Computed values

[r2SCAN meta-GGA] Hg₂Mo₂O₇ (space group P1̄), 600 K: intragrain lattice thermal conductivity along a for a grain size of 100 nm = 1.6 W/(m·K), lattice contribution to the thermal conductivity along b within one grain of size 100 nm = 1.2 W/(m·K), intragranular κ_lat along the c axis (grain size 100 nm) = 1.5 W/(m·K)
[r2SCAN meta-GGA] HgWO₄ (space group C2/c), 300 K: intragrain lattice thermal conductivity along a for a grain size of 100 nm = 3.1 W/(m·K), lattice contribution to the thermal conductivity along b within one grain of size 100 nm = 1.2 W/(m·K), intragranular κ_lat along the c axis (grain size 100 nm) = 2.9 W/(m·K)
[r2SCAN meta-GGA] Gd₅Y₃O₁₂ (space group I2₁2₁2₁), 300 K: intragrain lattice thermal conductivity along a for a grain size of 100 nm = 4.5 W/(m·K), lattice contribution to the thermal conductivity along b within one grain of size 100 nm = 4.6 W/(m·K), intragranular κ_lat along the c axis (grain size 100 nm) = 4.3 W/(m·K)
[r2SCAN+U] YCr(BO₃)₂ (space group R3̄), 300 K: intragrain lattice thermal conductivity along a for a grain size of 100 nm = 8.1 W/(m·K), lattice contribution to the thermal conductivity along b within one grain of size 100 nm = 8.1 W/(m·K), intragranular κ_lat along the c axis (grain size 100 nm) = 5.7 W/(m·K)
[r2SCAN meta-GGA] hexagonal LiCdBO₃, 300 K: intragrain lattice thermal conductivity along a for a grain size of 100 nm = 2.6 W/(m·K), lattice contribution to the thermal conductivity along b within one grain of size 100 nm = 2.6 W/(m·K), intragranular κ_lat along the c axis (grain size 100 nm) = 9.0 W/(m·K)
[r2SCAN meta-GGA] Ba₃P₁₄ (space group P2₁/c), 600 K: intragrain lattice thermal conductivity along a for a grain size of 100 nm = 0.49 W/(m·K), lattice contribution to the thermal conductivity along b within one grain of size 100 nm = 0.39 W/(m·K), intragranular κ_lat along the c axis (grain size 100 nm) = 0.42 W/(m·K)
[r2SCAN meta-GGA] Pr₂O₂Se (space group P3̄m1), 300 K: intragrain lattice thermal conductivity along a for a grain size of 100 nm = 9.2 W/(m·K), lattice contribution to the thermal conductivity along b within one grain of size 100 nm = 9.2 W/(m·K), intragranular κ_lat along the c axis (grain size 100 nm) = 5.9 W/(m·K)
[r2SCAN+U] langasite Ba₃Fe₃TaSi₂O₁₄, 300 K: intragrain lattice thermal conductivity along a for a grain size of 100 nm = 1.3 W/(m·K), lattice contribution to the thermal conductivity along b within one grain of size 100 nm = 1.3 W/(m·K), intragranular κ_lat along the c axis (grain size 100 nm) = 2.1 W/(m·K)